DFT results

Crystal  System  Functional  Remark  Result
wz-Al0.67Sc0.33N containing substitutional C and O at anion-site fractions of 2.08% and 2.08%, respectively  fully relaxed Al32Sc16CN46O supercell, one special quasi-random structure  r²SCAN  -  longitudinal acoustic velocity along c (open circuit) 8.83 km s⁻¹
near-interfacial oxygen vacancy in the Al2O3/GaN(0001) system  4.8 Å into the amorphous Al2O3 from interface 1, the Ga face, (0001), of GaN against Al2O3, total charge 0, reaction: the O vacancy + H2 → 2 H on its cations  RPBE  one path at one site in one model; not checked against measurements  initial-state energy relative to the isolated neutral site and gas-phase H2 1.49 eV; energy at the top of the minimum-energy path relative to the unreacted neutral site and isolated H2 2.57 eV; energy of the reaction-path end point relative to the neutral site and H2 at infinite separation 0.65 eV
ZrO2 (polar orthorhombic, No. 29) doped with Y and Mo on 12.5% and 6.25% of the cation sites respectively  at zero stress, single quasirandom Zr26Y4Mo2O64 supercell without domain walls, tensor axes: 1 long axis, 3 along P (P = 0 in fluorite)  r2SCAN+rVV10  not checked against measurements; uncertain, as one strain is very soft  d33 -3.5 pm/V; d31 -5.0 pm/V; d32 -3.2 pm/V; d15 -4.3 pm/V; d24 9.2 pm/V
gas-phase reaction Ru(Me-amd)2(CO)2 + H2 → RuH(Me-amd)(CO)2 + HMe-amd  Me-amd: N,N'-dimethylacetamidinato  transition-state theory on r2SCAN-D4//PBE0-D3(BJ)  not checked against measurements; oxidative addition wasn't searched  base-10 logarithm of the per-molecule reaction rate in s⁻¹ at 200 °C and p(co-reactant) = 100 Pa -6.0; base-10 logarithm of the per-molecule reaction rate in s⁻¹ at 300 °C and p(co-reactant) = 100 Pa -4.2; base-10 logarithm of the per-molecule reaction rate in s⁻¹ at 400 °C and p(co-reactant) = 100 Pa -2.8